Simulation summary

We ran r2SCAN molecular dynamics on the recoil ejection of Re from the surface of pristine rhenium (0001) surface (Re PKA (outermost, 9 Re–Re bonds to the surface), E_PKA = 11.34 eV at 0° to the outward normal, 0.79 nm² cell, 0 K, 1 trajectory) and found that its magnetic moment within the Re's atomic spheres (at 167.72 fs) is 4.71 μB, its magnetic moment within the Re's atomic spheres (at 215.72 fs) is 4.69 μB and its magnetic moment within the Re's atomic spheres (at 275.72 fs) is 4.67 μB.